First-principles data

HSE06 gives an oxygen–titanium defect pair (O_{i}–Ti_{Hf}) in monoclinic HfO2 (No. 14) (charge -1, spin 1/2, about C1 symmetry, nucleus: O with 1 O at 2.03 Å and 3 Hf at 2.08 to 2.22 Å, 2.03 Å from the atom with the most spin) (remark: this charge is never the stable one) a PAW-sphere p spin population of the atom of 0.338 electrons.

r2SCAN with half a core hole gives an O atom (neighbours Ga at 1.85 Å (which has 4 O), Ga at 1.89 Å (4 O), Ga at 1.98 Å (3 O); 3.07 Å from the defect) at an O vacancy (charge 0; the missing O was bonded to 1 Ga and 3 Zn; nearest metals Zn at 1.6 Å, Ga at 1.6 Å, Zn at 1.8 Å, Ga at 3.0 Å and Zn at 3.0 Å) in amorphous Ga-Zn-O with Ga:Zn = 1:1 (remark: such values missed their lab check; a learned potential made the glass) an E_onset(with defect) − E_onset(without defect) for the same atom's O K-edge absorption of -0.48 eV and an O K-edge XAS centroid shift vs. the same atom in the defect-free structure of -0.08 eV.

r2SCAN with HSE06 band edges predicts that a selenium dopant on an oxygen site (SeO) in C-type Sc2O3 (remark: a charge may not be stable; the host's gap may be too narrow) has a (0/2+) level relative to the valence band maximum of 2.11 eV and a (0/2+) level's depth below the conduction band minimum of 3.58 eV.

B3LYP-D4/C-PCM predicts that the second transition state in the aqueous cleavage of the Sn-O bond of Sn(OH)3-OIn(OH)2(H2O) (a cluster model of an oxide of In, Ga, Zn or Sn, such as IGZO or ITO) by H2O2 (keeping its O-O bond) (3 further explicit waters, etchant at 1 mol/L, a path on which the metal first binds the new group; at this point: Sn-O breaks) has a Sn(central)–O(leaving) bond length of 3.173 Å and a magnitude of the imaginary frequency ν‡ of 84 cm^-1.